Calculated properties

Task: estimate the r²SCAN+rVV10 result for pyrochlore thallium niobate.
Answer: net moment 0.00 μB/atom

Q: What does r²SCAN+rVV10 give for Cu3In3Al2As2Se6 (I-43m)?
A: The net moment is 0.00 μB/atom.

Q: What does r2SCAN give for W3Rh2SiC (Fd-3m, cubic)?
A: The net moment is 0.00 μB/atom.

Q: What does rev-vdW-DF2 give for Cu2Te3 (C2/m, monoclinic)?
A: The net moment is 0.00 μB/atom.

Task: estimate the r²SCAN+U result for Ba2LaFe2O6F (P4/nmm).
Answer: net moment 0.00 μB/atom

Q: What does r2SCAN give for CsMgVO4 (Pnma, orthorhombic)?
A: The net moment is 0.00 μB/atom.

Task: estimate the r2SCAN result for K2Au3Te3 (P-62m, hexagonal).
Answer: net moment 0.00 μB/atom

Task: estimate the r2SCAN result for ScAu2Al (Cmcm, orthorhombic).
Answer: net moment 0.00 μB/atom

Q: What does r²SCAN+rVV10 give for CsNaLa2Th5Sb8 (P2/m)?
A: The net moment is 0.00 μB/atom.

Task: estimate the r2SCAN result for Pr3VO7 (P63, hexagonal) (remark: 4f moments left out).
Answer: net moment 0.00 μB/atom

Task: estimate the OFR2 result for diiron arsenide (Fe2As) (P-62m, hexagonal).
Answer: net moment 1.04 μB/atom

Task: estimate the r²SCAN+rVV10 result for Mo2Re3O2N8H5 (Cm).
Answer: net moment 0.00 μB/atom

Q: What does r2SCAN give for Ni6Ga2O7 (Fm-3m) (remark: the magnetic order is undecided)?
A: The net moment is 0.00 μB/atom.

Task: estimate the r²SCAN+rVV10 result for KHf2GeTe2 (P63/mmc).
Answer: net moment 0.00 μB/atom

Task: estimate the r2SCAN result for Ta2WN3 (P-62m, hexagonal).
Answer: net moment 0.00 μB/atom

Task: estimate the r2SCAN result for Cu2NiAl (F-43m, cubic).
Answer: net moment 0.00 μB/atom

Task: estimate the r2SCAN result for olivine-type CaMnGeO4.
Answer: net moment 0.00 μB/atom

Q: What does r2SCAN give for Ti5MoN6 (P4/mmm, tetragonal)?
A: The net moment is 0.00 μB/atom.

Task: estimate the r²SCAN+rVV10 result for Bi2Mo5O18 (C2, monoclinic).
Answer: net moment 0.00 μB/atom

Task: estimate the r2SCAN result for Co5Al3 (P4/mmm, tetragonal).
Answer: net moment 0.74 μB/atom

Task: estimate the HSEsol result for PbCu16Be7Ge7SiTe32 (P1, triclinic).
Answer: net moment 0.00 μB/atom

Task: estimate the r2SCAN result for Mg2Ti3Ga2C2 (P-3m1, trigonal).
Answer: net moment 0.00 μB/atom

Q: What does r2SCAN give for LaRhAs (I41md, tetragonal)?
A: The net moment is 0.00 μB/atom.

Q: What does r2SCAN give for La5O2NS4 (C2/m, monoclinic)?
A: The net moment is 0.00 μB/atom.

Q: What does r2SCAN give for Sc2ZrN (P63/mmc, hexagonal)?
A: The net moment is 0.00 μB/atom.

Q: What does r²SCAN+rVV10 give for Be(NO3)2 (I-42d, tetragonal)?
A: The net moment is 0.00 μB/atom.

Task: estimate the HSE06 result for Zn2TiON2 (Cmc21, orthorhombic).
Answer: net moment 0.00 μB/atom

Q: What does r2SCAN give for Zn47Cr15Zr2N64 (Cm, monoclinic)?
A: The net moment is 0.00 μB/atom.

Q: What does r2SCAN give for TaIr8 (I4/mmm, tetragonal)?
A: The net moment is 0.00 μB/atom.

Task: estimate the r2SCAN result for Nd2Fe9Al8 (R-3m, rhombohedral) (remark: 4f moments left out; the magnetic order is undecided).
Answer: net moment 0.99 μB/atom

Q: What does vdW-DF-cx give for CsNdMgTe3 (Cmcm) (remark: 4f moments left out)?
A: The net moment is 0.00 μB/atom.

Q: What does r2SCAN give for KNaCaTaAs3 (Pnma, orthorhombic)?
A: The net moment is 0.00 μB/atom.